crystal, case, theory, remark, core-level C 1s binding-energy shift (relative to C bonded to 3 H and Al in gaseous AlMe3) [eV]
OH-terminated GaN(0001) with H2O replacing OH on one in four of the top Ga atoms, "C atom (in C2H6Al; bonded to 3 H and Al; one of 2 alike) of the adsorbed product of the step O-H* + AlMe3 → O-AlMe2* + CH4, coverage 0.95 per nm²", PBEsol ΔSCF on r²SCAN+rVV10 geometries, "not checked against measurements; the slab has an unscreened polarization field; the surface is metastable, as it has a lower form; the product may have lower forms", -1.57